Crystal; Symmetry; Case; Theory; Remark; Result
Al4MgO8Zn; F-43m; -; MACE-MPA-0+D3(BJ) (machine-learned potential); -; "transverse sound velocity v_t of the polycrystalline aggregate 5.007 km/s; Debye temperature derived from elastic moduli 783.5 K"
titanium dioxide; -; (110)-oriented film, ~10 Å thick, outermost O replaced by S; PBEsol; -; net spin moment 0.02 μ_B/atom
ordered Ge0.625Si0.375; P3m1; neutral Ge-on-Si antisite (site 3 of 3), 32-atom simulation cell; PBE; -; "avg. 1NN radial relaxation around the defect (+ outward, − inward) 0.038 Å; largest host-atom relaxation distance 0.044 Å"
silica; -; (10-10)-oriented film, ~7 Å thick, outermost O replaced by Se; HSE06@PBE; -; calculated direct band gap 2.559 eV
S2SeSn2Te; P3m1; Br at the Te position, -2% biaxial strain in the (0001) plane (indexed on the ordered cell), 1 in 4; LDA; -; substitution energy -1.43 eV
CSi2Sn; Cm; -; r2SCAN; -; average distance from C to its 4 nearest neighbors 2.115 Å
O6Pb2SnTi; Fm-3m; -; PBE; -; "cell parameter a 8.095 Å; crystal density 8.478 g/cm^3; mean nearest-neighbour distance 2.162 Å; average distance from Pb to its 12 nearest neighbors 2.862 Å"
ruthenium disulfide; Pnnm; Co at the Ru position, 1 out of 8; r2SCAN+rVV10; -; "net magnetic moment of the simulation cell (spin only) 1 Bohr magnetons; highest spin moment of any atom 1.098 Bohr magnetons"
ordered Hf0.5Ti0.5Si; P2_1/m; neutral native Hf interstitial, relative to the pure elements, supercell of 32 atoms; optB88-vdW; doubtful: it includes the strain energy of another functional's geometry; defect formation enthalpy ΔH_f 4.48 eV
In4GaAs5; R3m; -; SevenNet-l3i5 (machine-learned potential); -; single-crystal elastic constant C44 20.17 GPa
La3Nb2O14Y3; C2; -; r2SCAN; doubtful: the cell and its end members may not have kept one structure; ΔE_mix vs. Cmcm La3NbO7 and Cmcm Y3NbO7 4.693 meV/atom
BeGaTa3; Cmmm; -; PBEsol; -; E_f -0.26 eV atom⁻¹
GaIn3Se2Te2; P3m1; -; PBE+D3(BJ); -; "cell parameter a 4.122 Å; c-axis length 16.75 Å"
AlH3; Pnnm; (010) surface, 7.3 Å film; PBEsol+D3(BJ); doubtful: the cells may differ in a second way, such as a distortion that only some of them made, so their differences needn't come from the stated change; surface energy γ 0.38 J m⁻²
GaIn2O8ScZn2; Pm; -; PBE; -; electron band mass 0.24 mₑ
Na8SnGeO6; P1; -; PBEsol; -; "crystal density 3.060 g/cm^3; mean nearest-neighbour distance 2.123 Å; cell parameter a 5.733 Å; b 5.798 Å; c-axis length 8.657 Å; average distance from Sn to its 3 nearest neighbors 2.037 Å"
Ni2SiO4; Fd-3m; In substituting for Si, 1 in 4; PBEsol; -; "cell parameter a 8.142 Å; average bond length at the dopant site (4 nearest neighbors) 2.033 Å; volumetric strain based on volume per atom 4.548 %"
AlGa3Mg2O8; Cm; -; TPSS; doubtful: it includes the strain energy of another functional's geometry; E_f -2.42 eV atom⁻¹
(100)-oriented ordered Hf0.5Ti0.5O2 surface; I-4m2; 5.8 Å thick layer; PET-OMAD-S (machine-learned potential); -; surface energy γ 0.87 J m⁻²
GeNa2S4Sr; I-42m; -; PBEsol; -; electron band mass 0.51 mₑ
(010)-oriented C3Hf2Ti surface; Immm; 4.5 Å thick layer; WC; doubtful; work function 3.13 eV
(111)-oriented diamond-cubic germanium surface; Fd-3m; slab thickness 16.6 Å, H-passivated; HSEsol; -; valence band maximum below the vacuum level 4.78 eV
MgSnPb3Se3Te2; Cm; -; PBE; -; E_f -0.55 eV atom⁻¹
HfO6PbSrTi; Pmmm; -; PBEsol; -; E_f -2.86 eV atom⁻¹